Compound; Symmetry; Case; Functional; Result
PdNi₇Si₈; P-1, no. 2; Cr in dilute solid solution; DFT-r2SCAN; "heat of solution of Cr 0.11 eV; heat of solution of Cr at saturation 0.70 eV; change of volume by one atom of Cr -2.5 Å³"
Ta4SiC2; Cmcm; dilute Cr solute; DFT-r2SCAN; "heat of solution of Cr 0.09 eV; heat of solution of Cr at saturation 0.45 eV; change of volume by one atom of Cr -3.5 Å³"
Zr₂HfN₃; P-3m1, no. 164; Cr in dilute solid solution; DFT-r2SCAN; "heat of solution of Cr -0.04 eV; heat of solution of Cr at saturation 0.49 eV; change of volume by one atom of Cr -4.1 Å³"
Nb₂Ta₄C₅; C2/m, no. 12; Cr in dilute solid solution; DFT-r2SCAN; "heat of solution of Cr 0.61 eV; heat of solution of Cr at saturation 0.61 eV; change of volume by one atom of Cr -1.8 Å³"
AlFeSi₂; Cmcm, no. 63; Cr in dilute solid solution; DFT-r2SCAN; "heat of solution of Cr -0.09 eV; heat of solution of Cr at saturation 0.71 eV; change of volume by one atom of Cr 3.3 Å³"
MnP-type PdGe; -; Cr in dilute solid solution; DFT (LDA); "heat of solution of Cr 0.34 eV; heat of solution of Cr at saturation 0.58 eV; change of volume by one atom of Cr -4.2 Å³"
Ta₄CN; C2/m, no. 12; Cr in dilute solid solution; DFT-r2SCAN; "heat of solution of Cr 0.77 eV; heat of solution of Cr at saturation 0.77 eV; change of volume by one atom of Cr -3.0 Å³"
SnGe₃; P-4m2, no. 115; Cr in dilute solid solution; DFT-r2SCAN; "heat of solution of Cr 1.45 eV; heat of solution of Cr at saturation 1.47 eV; change of volume by one atom of Cr 0.3 Å³"
Ti₅Ga₂N₃; R-3m, no. 166; Cr in dilute solid solution; DFT-PBEsol; "heat of solution of Cr 0.46 eV; heat of solution of Cr at saturation 0.54 eV; change of volume by one atom of Cr -4.4 Å³"
Zr₅MgN₆; C2/m, no. 12; Cr in dilute solid solution; DFT-r2SCAN; "heat of solution of Cr -0.02 eV; heat of solution of Cr at saturation 0.67 eV; change of volume by one atom of Cr -5.2 Å³"
B2 YRh; Pm-3m; dilute Cr solute; DFT-r2SCAN; "heat of solution of Cr 0.80 eV; heat of solution of Cr at saturation 0.80 eV; change of volume by one atom of Cr 5.6 Å³; binding energy of Cr with a vacancy -0.28 eV"
tetragonal Ta₅Si₃; -; Cr in dilute solid solution; DFT-r2SCAN; "heat of solution of Cr -0.23 eV; heat of solution of Cr at saturation -0.01 eV; change of volume by one atom of Cr -6.4 Å³"
TiAlN₂; R-3m, no. 166; Cr in dilute solid solution; DFT-r2SCAN; "heat of solution of Cr -1.33 eV; heat of solution of Cr at saturation -0.63 eV; change of volume by one atom of Cr 1.0 Å³"
Zr₃N₂; R-3c, no. 167; Cr in dilute solid solution; DFT-r2SCAN; "heat of solution of Cr 2.21 eV; heat of solution of Cr at saturation 2.21 eV; change of volume by one atom of Cr -6.1 Å³"
MgSi; P2₁/m, no. 11; Cr in dilute solid solution; DFT-r2SCAN; "heat of solution of Cr 0.25 eV; heat of solution of Cr at saturation 1.05 eV; change of volume by one atom of Cr -7.1 Å³"
Co₅Si₂B; I4/mcm, no. 140; Cr in dilute solid solution; DFT-r2SCAN; "heat of solution of Cr 0.30 eV; heat of solution of Cr at saturation 0.58 eV; change of volume by one atom of Cr 3.2 Å³"
Ir₃Ni; I4/mmm, no. 139; Cr in dilute solid solution; DFT-r2SCAN; "heat of solution of Cr -0.89 eV; heat of solution of Cr at saturation 0.23 eV; change of volume by one atom of Cr 1.2 Å³"